| compound | space group | case | functional | smallest-magnitude principal value of the ¹³C hyperfine tensor [MHz] | A(¹³C) principal value (second largest in magnitude) [MHz] | largest-magnitude principal component of the carbon-13 HFC tensor [MHz] | core polarisation term of the ¹³C isotropic HFCC [MHz] |
|---|---|---|---|---|---|---|---|
| 4H-SiC | P63mc | Ca on Si's site, 4H polytype, charge 0, spin 1, on the quasi-cubic site of Si, about Cs symmetry, nucleus: C with 3 Si at 1.84 to 1.86 Å and 1 Ca at 2.24 Å, with the most spin, mean of 2 alike | HSE06 hybrid DFT | 2.26 | 2.39 | 87.9 | -32.9 |
| C | Fd$\bar{3}$m, No. 227 | Tc at a substitutional site (Tc$_{C}$), charge +1, spin 1, about Td symmetry, nucleus: C with 3 C at 1.51 Å and 1 Tc at 1.84 Å, 1.84 Å from the atom with the most spin, mean of 4 alike | HSE06 hybrid DFT | -14.1 | -14.1 | -14.7 | 2.56 |